We ran HSE06 hybrid DFT on wurtzite GaN with Ca on 18.8% of the cation sites and compensating vacancies on 6.25% of the N sites (stress-free, one quasi-random Ga39Ca9N45 cell) (remark: not checked against measurements) and found that its clamped static relative permittivity perpendicular to the c axis is 10.58 and its static relative permittivity εr along c at constant strain is 11.66. We ran DFT (PBEsol) on wurtzite-type Al0.67Sc0.33N with magnesium substituted on 2.08% and silicon on 2.08% of the cation sites (fully relaxed, single Al30Sc16SiMgN48 SQS) and found that its clamped static relative permittivity perpendicular to the c axis is 9.98 and its static relative permittivity εr along c at constant strain is 13.91. When wurtzite-type GaN with calcium substituted on 16.7% and zirconium on 16.7% of the cation sites ((0001) film, -2% biaxial strain, one Ga32Ca8Zr8N48 SQS) is calculated with DFT-LDA (remark: not checked against measurements), the clamped static relative permittivity perpendicular to the c axis is 11.83 and the static relative permittivity εr along c at constant strain is 13.53.